First-principles data

Ba₂Ir₂CoRhB₄ (C222) by hybrid DFT (HSE06) -> volume 17.0 Å³/atom